DFT results

Calculations on ScSnIO6 (P312) (+1.2% isotropic strain within the (0001) plane) with PET-OMat-S (machine-learned potential) yield a mean atomic volume of 14.9 Å³ per atom.
With DFT-LDA, we obtain for Cs2CdZrO4 (I-4) an elastic constant C33 of 42.48 GPa, an elastic constant C44 of 15.66 GPa, a VRH Poisson's ratio of 0.375, a longitudinal acoustic velocity (polycrystalline average) of 3.505 km s⁻¹, a vt (polycrystal) of 1.568 km s⁻¹ and a Debye temperature (elastic) of 192.3 K.
With HSE, we obtain for TiRh2Li (P4/mmm) (same cell size and shape as TiRh2Zn) a calculated band gap of 0.00 eV.
Calculations on BaZrAs2O8 (C2/m) (on the lattice of BaTiAs2O8) with HSE yield a calculated minimum direct band gap of 5.883 eV.